Calculated properties

DFT (LDA) predicts that β-tin silicon [I4₁/amd] has a density of states N(E) averaged over approximately E_F ± 0.4 eV of 0.349 states/eV per atom. DFT (LDA) predicts that the neutral Hᵢ defect in ruthenium diboride [Pmmn] (supercell size: 24 atoms) has a density of states N(E) averaged over approximately E_F ± 0.4 eV of 0.294 states/eV per atom. r2SCAN+rVV10 gives the B_C defect in TiNbC₂ [R3̄m] (1/14 substitution) a density of states N(E) averaged over approximately E_F ± 0.4 eV of 0.294 states/eV per atom. DFT-PBE predicts that the neutral Va_Ga defect (next to 3 P and 1 Sb) in InGa₂PSb₂ [P3m1] (supercell size: 24 atoms) has a density of states N(E) averaged over approximately E_F ± 0.4 eV of 0.248 states/eV per atom. DFT-r2SCAN gives the As_P defect in BaMn₂P₂ [I4/mmm] (1/10 substitution) a density of states N(E) averaged over approximately E_F ± 0.4 eV of 0.563 states/eV per atom, a spin polarization P close to the Fermi level of -24.09 %, a net magnetic moment of the simulation cell (spin only) of 17.88 μB and a largest local magnetic moment (spin contribution) of 1.871 μB. DFT-PBE predicts that the W_Mo defect in MoAl₅ [R3̄c] (dopant: W, 25%) has a density of states N(E) averaged over approximately E_F ± 0.4 eV of 0.254 states/eV per atom. WC gives fcc aluminum a density of states N(E) averaged over approximately E_F ± 0.4 eV of 0.403 states/eV per atom. DFT-PBE predicts that Fe substituting for Pt in BaPtSb [P-6m2] (1 in 8) has a density of states N(E) averaged over approximately E_F ± 0.4 eV of 0.565 states/eV per atom, a spin polarization P close to the Fermi level of -10.97 %, a net magnetic moment of the simulation cell (spin only) of 3.174 μB and a largest local magnetic moment (spin contribution) of 2.709 μB. DFT-r2SCAN predicts that the N_S defect in PaSO [F4̄3m] (1/8 substitution) has a density of states N(E) averaged over approximately E_F ± 0.4 eV of 1.310 states/eV per atom. DFT-PBE gives Cd₂SSe [R3̄m] a density of states N(E) averaged over approximately E_F ± 0.4 eV of 0.116 states/eV per atom. DFT-PBE gives the N_C defect in tantalum carbide [I4/mmm] (biaxial ε_∥ = -1.6% on (001), doping level 1/16) a density of states N(E) averaged over approximately E_F ± 0.4 eV of 0.294 states/eV per atom. DFT-PBEsol gives the neutral Va_Pt defect in diplatinum silicide [Fmmm] (+1.2% biaxial strain in the (110) plane, 24-atom supercell) a density of states N(E) averaged over approximately E_F ± 0.4 eV of 0.309 states/eV per atom. DFT (LDA) predicts that the Pd_Ni defect (next to 8 Ni and 4 Pt) in FePt₂Ni₅ [P4/mmm] (dopant: Pd, 5%) has a density of states N(E) averaged over approximately E_F ± 0.4 eV of 1.315 states/eV per atom, a spin polarization P close to the Fermi level of -34.01 %, a net magnetic moment of the simulation cell (spin only) of 25.05 μB and a largest local magnetic moment (spin contribution) of 2.809 μB. DFT-PBE gives the Zn_Al defect (site 1 of 2) in D022 tantalum trialuminide (dopant: Zn, 2.08%) a density of states N(E) averaged over approximately E_F ± 0.4 eV of 0.188 states/eV per atom. DFT-PBEsol gives In₄Sb₃N [P4̄3m] (remark: doubtful) a density of states N(E) averaged over approximately E_F ± 0.4 eV of 0.334 states/eV per atom. PBE+D3(BJ) predicts that Al substituting for Pt (site 1 of 2) in Ti2Pt3Se10 [P-3m1] (11.1% Al) has a density of states N(E) averaged over approximately E_F ± 0.4 eV of 0.310 states/eV per atom.